DFT results

Formula  Space group  System  Method  Remark  Result
Fe$_{2}$OsAl$_{2}$Si$_{3}$  P$\bar{1}$, #2  -  r2SCAN  -  G-modulus 129 GPa; Young modulus 315 GPa
BiGeO$_{4}$  P2/c, #13  -  G0W0 from r²SCAN  -  Fermi-level band narrowing in r2SCAN-based single-shot GW -5 %; width of the occupied bands in r²SCAN-based single-shot GW 11.58 eV; quasiparticle renormalization factor Z at E$_{F}$ from G₀W₀ on top of r²SCAN 0.59
Ba3Sc2IrO9  Immm  (110) surface  r2SCAN  may be polar  surface energy σ 1.24 J m⁻²
Ac$_{2}$Pt$_{2}$O$_{7}$  Fd$\bar{3}$m, #227  -  r2SCAN  -  calculated density 10.23 g cm⁻³; E$_{coh}$ per atom 5.52 eV/atom
Cu$_{7}$Ge$_{2}$  P$\bar{6}$2m, #189  -  r²SCAN, for the best-conducting or the mean polarisation  -  energy of the first plasmon for the polarisation of highest conductivity or averaged over polarisations 14.85 eV
CsTaI$_{6}$(001) surface  C2/c, #15  -  r²SCAN+rVV10  -  surface energy σ 0.20 J m⁻²
BONH$_{2}$(001) surface  P$\bar{1}$, #2  -  r²SCAN+rVV10  perhaps lowered by a distortion  surface energy σ 0.19 J m⁻²
CaCd$_{2}$Sb$_{2}$  P$\bar{3}$m1, #164  -  HSE06  -  computed bandgap energy 0.81 eV